Computed values

crystal & space group & system & method & remark & result \\
\hline
Ta$_8$Ag & I4/mmm & - & PET-OMAD-S (machine-learned potential) & - & formation enthalpy 0.10 eV per atom \\
Ti2W3 & - & (0001) film, about 9 Å thick ({111} on the underlying cubic axes) & v2-sregTM & - & work function 3.62 eV \\
Ir$_4$CoRu$_4$ & Imm2 & - & DFT (PBEsol) & - & calculated energy gap 0.00 eV \\
Mg$_7$YZn$_5$ & Cm & neutral vacant Mg site (next to 6 Mg, 2 Y and 4 Zn), 26-site supercell & r2SCAN meta-GGA & - & mean outward relaxation of the nearest neighbours around the defect -0.049 Å; maximum host-atom displacement 0.323 Å \\
FeAl$_6$ & Cmcm & Zn-for-Al substitution (site 2 of 3), site fraction 1/24 & BEEF-vdW & doubtful: it includes the strain energy of another functional's geometry & substitutional energy 0.03 eV \\
Na$_2$CdSnSe$_4$ & I$\bar{4}$2m & - & r2SCAN meta-GGA & - & atomic volume 25.5 Å^3/atom \\
PdTe$_4$ & P$\bar{1}$ & neutral vacant Pd site, Pd-rich environment, 30 atoms per supercell & OFR2 & doubtful: it includes the strain energy of another functional's geometry & formation energy E$_f$ 1.65 eV \\
AuCoS$_2$ & R$\bar{3}$m & - & mTASK & - & conduction-band effective mass 0.49 m_e \\
Sr$_2$PtZn$_7$ & C222 & Ni-for-Zn substitution (site 4 of 5), site fraction 1/21 & MACE-MPA-0 (machine-learned potential) & doubtful: it relaxed to a cell whose proportions differ from the given one's by over 8% & substitutional energy 0.00 eV \\
MoSi2-type OsAl$_2$(100) surface & - & thickness t = 9.5 Å & LAK & doubtful & work function 4.17 eV \\
ordered Cd$_{0.2}$Hg$_{0.4}$Zn$_{0.4}$Se & Imm2 & - & HISS & - & calculated lowest direct band-gap energy E$_{dir}$ 1.165 eV \\
ordered Ga$_{0.4}$Al$_{0.6}$As$_{0.8}$Sb$_{0.2}$ & Imm2 & - & DFT (PBEsol) & - & conduction-band effective mass 0.08 m_e \\
MgFe$_6$P$_4$ & P$\bar{6}$m2 & - & HISS & - & electronic density of states near the Fermi level (within about 0.4 eV) 0.176 states/eV per atom; G$_{Hill}$ 168.9 GPa; VRH-averaged elastic modulus E 414.2 GPa; C$_{11}$ 478.7 GPa; C$_{12}$ 126.0 GPa; C$_{13}$ 155.2 GPa \\
NbMo4Pt2Cu & P-4m2 & Ag substituting for Cu, 1 in 4 & MACE-MPA-0 (machine-learned potential) & - & substitutional energy 0.74 eV \\
ordered BaIn$_{2.5}$Ga$_{1.5}$ & P$\bar{4}$m2 & - & TM & doubtful: it includes the strain energy of another functional's geometry & formation enthalpy -0.41 eV per atom \\
AsNO & Cc & - & r2SCAN meta-GGA & - & G$_{Hill}$ 28.38 GPa; VRH-averaged elastic modulus E 70.34 GPa; Poisson's ratio (Voigt–Reuss–Hill average) 0.239; polycrystalline longitudinal sound velocity 4.619 km s⁻¹; isotropic aggregate V$_S$ 2.704 km s⁻¹; Debye temperature from elastic constants 362.2 K \\
SrAl & - & thin film exposing the (11$\bar{2}$0) face, thickness: approx. 9 Å & N12 & - & work function 2.93 eV \\
ordered AlSCl$_{0.5}$Br$_{0.5}$ & Cm & neutral vacant S site (site 2 of 2), relative to the pure elements, supercell of 36 atoms & PBEsol+D3 & doubtful: it includes the strain energy of another functional's geometry & formation energy E$_f$ 3.85 eV \\
LiTiSi$_2$O$_6$ pyroxene & - & - & r2SCAN+D3(BJ) & - & atomic volume 10.4 Å^3/atom \\
TiPd$_2$Zn$_3$ & P4mm & - & r2SCAN meta-GGA & - & unit-cell edge length a 3.181 Å; cell parameter along the c axis 8.605 Å \\
Ti$_2$MnFe(110) surface & Fm$\bar{3}$m & thickness t = 4.1 Å & DFT (PBEsol) & - & specific surface energy 2.63 J m⁻² \\
ScRuGa & P$\bar{6}$2m & neutral Ru-on-Ga antisite (next to 3 Ru and 6 Sc), 27-site supercell & rev-vdW-DF2 & - & electronic density of states near the Fermi level (within about 0.4 eV) 0.610 states/eV per atom \\
Mg$_2$VI$_6$ & C2/m & - & rVV10 & - & direction-averaged hole mass m$_h$ (harmonic mean) 2.868 m_e; G$_{Hill}$ 11.03 GPa; VRH-averaged elastic modulus E 28.10 GPa; maximum local spin moment 2.739 μ_B; Poisson's ratio (Voigt–Reuss–Hill average) 0.274 \\
Sn$_4$AsTe$_2$S & P2/m & neutral vacant Sn site (next to 1 As, 2 S and 3 Te), relative to the pure elements, supercell of 32 atoms & r2SCAN meta-GGA & - & formation energy E$_f$ 0.39 eV \\